Simulation summary

formula, symmetry, theory, remark, result
monoclinic KY2NbO6, C2/m, r2SCAN, -, number of electrons in occupied 3p states per K atom 5.9; band center ε_3p − E_VBM of occupied K states -11.83 eV; number of electrons in occupied 4d states per Y atom 1.1; band center ε_4d − E_VBM of occupied Y states -2.44 eV; number of electrons in occupied 4d states per Nb atom 2.6; band center ε_4d − E_VBM of occupied Nb states -3.47 eV
RaCrTeO6, C2, r2SCAN, -, formation enthalpy -2.02 eV atom⁻¹
rhombohedral K3Ce3PuO8, R-3m, HSE06, -, calculated band gap 1.97 eV
Na2LuF6, P1, r2SCAN, -, number of electrons in occupied 5d states per Lu atom 1.0; band center ε_5d − E_VBM of occupied Lu states -2.58 eV; number of electrons in occupied 4f states per Lu atom 14; band center ε_4f − E_VBM of occupied Lu states -0.36 eV; number of electrons in occupied 2p states per F atom 5.6; band center ε_2p − E_VBM of occupied F states -1.75 eV
ScIn2Br5, C2/c, r2SCAN+rVV10, -, ⟨q_Bader⟩(Sc) 1.91 e; ⟨q_Bader⟩(In) 0.74 e; ⟨q_Bader⟩(Br) -0.68 e
monoclinic LaHo3S6, P2_1/m, HSE06, 4f levels left out, calculated minimum direct band gap 1.82 eV
monoclinic Mg2Au8Sb, C2/m, r2SCAN, -, N(E_F) including spin-orbit coupling 0.30 per eV per atom
Li2UHf2Se6, C2/m, r2SCAN, -, formation enthalpy -1.51 eV atom⁻¹